Computed values

* Si, interstitial H: HSE highest stable charge 1 e, lowest stable charge -1 e
* cubic zinc-blende AlN with 16.7% of the cations substituted by Lu, relaxed lattice parameters and positions (zero stress), one Al40Lu8N48 SQS, no configurational averaging: LDA (remark: not checked against measurements) lattice constant a 4.456 Å